| Crystal | Space group | Theory | Remark | Formation enthalpy [eV atom⁻¹] |
|---|---|---|---|---|
| LuWO4 | C2/c, No. 15 | PBEsol | - | -2.73 |
| Zr3Fe2Cu | P4/mmm, No. 123 | TM | doubtful: it includes the strain energy of another functional's geometry | -0.15 |
| CoPdSi | P63/mmc, No. 194 | PBEsol | - | -0.49 |
| Ir3Pt2Ag | Cm, No. 8 | r²SCAN | doubtful: it includes the strain energy of another functional's geometry | 0.15 |
| Ba2Hf2ZrO8 | C2/m, No. 12 | PBEsol | - | -3.43 |
| D019 Ti3Sn | - | vdW-DF-cx | doubtful: it includes the strain energy of another functional's geometry | -0.33 |
| CaCrBr6 | R-3, No. 148 | LDA | - | -1.50 |
| KScSe2 | P3m1, No. 156 | HSE06 | doubtful: it includes the strain energy of another functional's geometry | -1.73 |